Simulation summary

TiTaNbRh in F-43m; r²SCAN (remark: doubtful); average Fermi velocity 3.039 10⁵ m/s
Ir₂ZnAl in P4/mmm; GGA-PBEsol (remark: doubtful); average Fermi velocity 9.691 10⁵ m/s
LaNiPtGa in R3m; r²SCAN (remark: doubtful); average Fermi velocity 4.803 10⁵ m/s
ScZr₂Al in P4/mmm; GGA-PBEsol (remark: doubtful); average Fermi velocity 2.315 10⁵ m/s
Ca₂AgIn in P4/mmm; HSEsol (remark: doubtful); average Fermi velocity 4.777 10⁵ m/s
BaGeSi in P6̄m2; SCAN (remark: doubtful); average Fermi velocity 5.011 10⁵ m/s
Ti₂S in P3̄m1; HSE (remark: doubtful); average Fermi velocity 2.742 10⁵ m/s
MgY₂Rh in P4/mmm; LDA (remark: doubtful); average Fermi velocity 3.466 10⁵ m/s
Ba₃Y in P4/mmm; TPSS (remark: doubtful); average Fermi velocity 2.286 10⁵ m/s
AgSn in Cmcm; GGA-PBEsol (remark: doubtful); average Fermi velocity 9.793 10⁵ m/s
RhPdZn₂ in P4/mmm; MS-B86bl (remark: doubtful); average Fermi velocity 7.674 10⁵ m/s
CdRh₂Zn in Fm3̄m; WC (remark: doubtful); average Fermi velocity 4.214 10⁵ m/s
Mg₂AuSn in P4/mmm; HSE; average Fermi velocity 11.43 10⁵ m/s
Pd₂InSn in P4/mmm; r²SCAN (remark: doubtful); average Fermi velocity 8.571 10⁵ m/s
SrAgLaIn in P4mm, fixed SrMgLaIn cell; HSE (remark: doubtful); average Fermi velocity 3.470 10⁵ m/s
AgSbSn in I4mm; r2SCAN+SOC (remark: doubtful); average Fermi velocity 7.943 10⁵ m/s
LuLaO₂ in R3̄m; MS0 (remark: doubtful); average Fermi velocity 4.882 10⁵ m/s
NiAs-type TiSe, under biaxial strain of +2% in the (112̄0) plane; r²SCAN (remark: doubtful); average Fermi velocity 2.411 10⁵ m/s
SrCa2Ga in P4/mmm; HSE (remark: doubtful); average Fermi velocity 4.783 10⁵ m/s
Sc2RuPt in P4/mmm; HSE (remark: doubtful); average Fermi velocity 6.810 10⁵ m/s
LaRu in Pm-3m; HSEsol+SOC (remark: doubtful); average Fermi velocity 8.332 10⁵ m/s
VTaP₂ in P3̄m1, fixed VWP₂ cell; r2SCAN+SOC (remark: doubtful); average Fermi velocity 2.669 10⁵ m/s
Cu3Au-type PtCu₃, under biaxial strain of -1.2% in the (001) plane; MS2 (remark: doubtful); average Fermi velocity 5.486 10⁵ m/s
CdCuZn₂ in P4/mmm; HSE03 (remark: doubtful); average Fermi velocity 13.69 10⁵ m/s